Simulation summary

When the reaction Si-F + H2 → Si-H + HF of one molecule with one Si-F bond in fluorosilicate glass (SiOF) with 7% F (modelled as Si36F8O68) (at one 1.58 Å bond picked as typical, with the attacked Si bonded to F at 1.58, O at 1.61, O at 1.61 and O at 1.61 Å, and the leaving F to 1 Si) is calculated with r2SCAN on r2SCAN+rVV10 geometries (remark: not checked against measurements; the glass is a bond-switching model), the encounter complex energy relative to the infinitely separated molecule and glass is -0.04 eV.
When the reaction P=O + H2O → P(OH)-OH of one molecule with one P=O bond in PSG with a 1:8 P:Si atomic ratio (modeled as Si32P4O74) (at a representative 1.45 Å P=O bond, attack at the P of the PO₄ unit with bonds of 1.45, 1.55, 1.55 and 1.59 Å, double-bond O linked to 1 P) is calculated with PBE0-D3(BJ) on r2SCAN+rVV10 geometries (remark: not checked against measurements; the glass is a bond-switching model), the encounter complex energy relative to the infinitely separated molecule and glass is -0.47 eV.
When the reaction Si-CH3 + NH3 → Si-NH2 + CH4 of one molecule with one Si-CH3 bond in amorphous Si40C44H60 (SiC:H, [H] = 42 at.%) (for one 1.85 Å bond chosen for a low-energy transition state, attacked Si bonded to 4 C, leaving C bonded to 3 H and 1 Si at 105°, 111° and 116° to that bond) is calculated with r2SCAN on r2SCAN+rVV10 geometries (remark: not checked against measurements; the glass is a bond-switching model), the encounter complex energy relative to the infinitely separated molecule and glass is 0.05 eV.
When the reaction Si-N + NH3 → Si-NH2 + H-N of one molecule with one Si-N bond in amorphous silicon nitride with excess silicon and 13 at.% incorporated H (SiN:H, simulated as Si52N56H16) (at one 1.78 Å bond picked as typical, with the attacked Si bonded to 3 N and 1 Si, and the leaving N to 3 Si at angles of 116° and 122° to the bond) is calculated with PBE0-D3(BJ) on r2SCAN+rVV10 geometries (remark: not checked against measurements; the glass is a bond-switching model), the encounter complex energy relative to the infinitely separated molecule and glass is -0.64 eV.
When the reaction Si-Si + NH3 → Si-NH2 + H-Si of one molecule with one Si-Si bond in amorphous Si:H at 10 at.% H concentration (cell composition H12Si108) (at one 2.45 Å bond picked for a low product, with the attacked Si bonded to 1 H and 3 Si, and the leaving Si to 4 Si at angles of 109°, 119° and 122° to the bond) is calculated with PBE0-D3(BJ) on r2SCAN+rVV10 geometries (remark: not checked against measurements; a learned potential made the glass; other bonds change too; some cells of the glass have a lower form; the energy may include a settling of the glass), the encounter complex energy relative to the infinitely separated molecule and glass is -1.60 eV.
When the reaction Si-O + NH3 → Si-NH2 + H-O of one molecule with one Si-O bond in amorphous Si40O70 (SiOₓ, x = 1.75) (single 1.63 Å bond picked for low TS energy, attacked Si 4-fold coordinated by O, leaving O 2-fold coordinated by Si, bond angle at that O 140°) is calculated with r2SCAN+rVV10 (remark: not checked against measurements; the glass is a bond-switching model), the encounter complex energy relative to the infinitely separated molecule and glass is -0.62 eV.
When the reaction Si-O + H2O → Si-OH + H-O of one molecule with one Si-O bond in vitreous Na2Si2O5 (local environment of one typical 1.63 Å bond: 4 O around the attacked Si, 2 Si and 1 Na around the leaving O, whose remaining bonds make 117° and 122° with that bond) is calculated with rev-vdW-DF2 on r2SCAN+rVV10 geometries (remark: not checked against measurements; a learned potential made the glass; other bonds change too; the search is unsure in glasses with a metal), the encounter complex energy relative to the infinitely separated molecule and glass is -0.83 eV.
When the reaction Si-CH3 + H2O → Si-OH + CH4 of one molecule with one Si-CH3 bond in carbon-doped oxide (SiCOH) with one CH3 per Si (amorphous Si22C22O33H66 model) (site selected as typical, Si–C distance 1.84 Å, first shell of 3 O and 1 C for the attacked Si, 3 H and 1 Si for the leaving C, Si–C–neighbor angles 109°, 111°, 113°) is calculated with rev-vdW-DF2 on r2SCAN+rVV10 geometries (remark: not checked against measurements; the glass is a bond-switching model), the encounter complex energy relative to the infinitely separated molecule and glass is 0.02 eV.